DFT results

NiPt2Co (R-3m) / HISS / calculated VBM–CBM gap: 0.00 eV
AlHg2CuTe4 (Pmn2_1) / r2SCAN-L / calculated VBM–CBM gap: 0.38 eV
SrLaNSe (Pca21) / sX-LDA / calculated VBM–CBM gap: 2.02 eV
Pb2Pd4YMg (C2/m) / r2SCAN / calculated VBM–CBM gap: 0.00 eV
(001)-oriented FeNaF3 surface (Pnma), 8.1 Å film / HSE06 / calculated VBM–CBM gap: 3.18 eV
Au4Si, (110) thin film, about 8 Å thick, with Cd for the outermost Au / HISS+SOC / calculated VBM–CBM gap: 0.00 eV
Co2Ni, (001) film, about 10 Å thick ({100} on the underlying cubic axes), with Ru for the outermost Co / HSEsol / calculated VBM–CBM gap: 0.00 eV
SnRhTe (P2_1/c) / HSE06 / calculated VBM–CBM gap: 0.52 eV
VCo4Al5 (P4/mmm), (110) surface, 7.9 Å film / HSE06 / calculated VBM–CBM gap: 0.00 eV
Au2NpSi2 (I4/mmm) / r2SCAN / calculated VBM–CBM gap: 0.00 eV
Ga4Al2PBi3Sb2 (P1) / EV93 / calculated VBM–CBM gap: 0.00 eV
(100)-oriented GaAgO2 surface (Pna2_1), 10.9 Å film / r2SCAN / calculated VBM–CBM gap: 0.52 eV; vs experiment: bulk GaAgO2 (β, Pna21): band gap 2.1 eV
(100)-oriented ZnCaBaP2 surface (Cmc2_1), 4.2 Å film / HSE12s+SOC / calculated VBM–CBM gap: 1.44 eV
Y3ScIn4, (110) film, about 10 Å thick, with Zn for the outermost In / HSE06 / calculated VBM–CBM gap: 0.00 eV
Ge2TeSSe2 (P2_1) / r2SCAN+D3(BJ) / calculated VBM–CBM gap: 1.00 eV
(100)-oriented MnCoCaGe2 surface (I-4m2), 3.9 Å film / PBEsol+DMFT / calculated VBM–CBM gap: 0.00 eV
Ca6SeTe5 (C2/m) / vdW-DF3-opt2 / calculated VBM–CBM gap: 1.60 eV
(010)-oriented CuAg5 surface (Cm), 8.5 Å film / HSE06 / calculated VBM–CBM gap: 0.00 eV
SnO2 (P4_2/nmc) / HSE06 / calculated VBM–CBM gap: 2.75 eV; vs experiment: SnO2 (P42/mnm): band gap 3.6 eV (n-type)
(11-20)-oriented Nb2Na2Se3S surface (P3m1), 5.2 Å film / HSE06 / calculated VBM–CBM gap: 0.72 eV
(11-20)-oriented ZnPtBa surface (P6_3/mmc), 8.8 Å film / HSE06 / calculated VBM–CBM gap: 0.00 eV
(100)-oriented VSiSb surface (P4/nmm), 3.5 Å film / MVS / calculated VBM–CBM gap: 0.00 eV
CrAg2Br6 (R-3) / HSE06 / calculated VBM–CBM gap: 0.00 eV
GaFeMn2, (110) thin film, about 8 Å thick / PBEsol (remark: doubtful) / calculated VBM–CBM gap: 0.00 eV
MgS (I-43m) / HSEsol / calculated VBM–CBM gap: 4.36 eV
In3Sc2 (P4/m) / LDA / calculated VBM–CBM gap: 0.00 eV
(10-10)-oriented Al4YMg surface (P-3m1), 9.5 Å film / HSEsol / calculated VBM–CBM gap: 0.00 eV
(010)-oriented BiGaO4 surface (Cmmm), 10.1 Å film / HSE06 / calculated VBM–CBM gap: 1.39 eV
Zn2AlIn3Si2N8 (C2) / DD-r2SCANH / calculated VBM–CBM gap: 3.05 eV
(11-20)-oriented Al4CoRh2Ir surface (R-3m), 4.2 Å film / HSE06 / calculated VBM–CBM gap: 0.00 eV
BaSiF6 (R-3m) / HSE06 / calculated VBM–CBM gap: 10.04 eV
(11-20)-oriented Pt3Co surface (R-3m), 8.2 Å film / HSE06 / calculated VBM–CBM gap: 0.00 eV